Simulation summary

intermetallic TaIr8(110) (space group I4/mmm), t_film = 11.6 Å
functional: PBEsol
work function Φ: 5.35 eV

yttrium nickel bromide (Y6NiBr10) (space group P-1), (010) slab, t_film = 8.1 Å
functional: HISS
E_vac − E_CBM: 2.97 eV

Sr6GeO8 (space group Fm-3m)
functional: MACE-MPA-0 (machine-learned potential)
G_H: 56.05 GPa
isotropic Young's modulus in the Voigt–Reuss–Hill (VRH) scheme: 138.4 GPa
C11: 167.4 GPa
C12: 46.90 GPa
C44: 53.42 GPa
Poisson's ratio (Voigt–Reuss–Hill average): 0.235

Mg2Hg2TeSe3 (space group Pm)
functional: WC
remark: doubtful
hole effective mass (harmonic mean over directions): 0.345 m0

intermetallic Rh3PtAl4(110) (space group P4/mmm), t_film = 8.3 Å
functional: HSE06
mean density of states in a window of roughly ±0.2 eV centred on E_F: 0.275 states/eV per atom

intermetallic Sc4Pt2PdCu (space group R-3m), silver on the platinum site, site fraction 1/8
functional: r²SCAN
mean density of states in a window of roughly ±0.4 eV centred on E_F: 0.610 states/eV per atom

strontium hafnium niobium oxide (Sr3HfNb2O9) (space group P4/mmm), neutral missing oxygen atom (site 2 of 4), 30-atom supercell, referenced to the pure elements
functional: PBEsol
E_f: 6.28 eV

HgTeCl (space group P-1), two-dimensional (2D) nanosheet, 3 layers thick
functional: rVV10
m_e*: 0.15 m0

metacinnabar (mercury(II) sulfide), cobalt on the mercury site, site fraction 1/16
functional: r²SCAN+rVV10
computed HOMO-LUMO gap: 0.000 eV

AuSb (space group P21/m)
functional: PBEsol
mean density of states in a window of roughly ±0.4 eV centred on E_F: 0.415 states/eV per atom

intermetallic NbNi2Zn3 (space group P4/mmm), manganese on the nickel site, site fraction 1/8
functional: r²SCAN
energy of substitution: 0.37 eV

manganese gallium germanide (Mn8GaGe3) (space group Amm2)
functional: HSE06
magnetization M: 2.67 μB per atom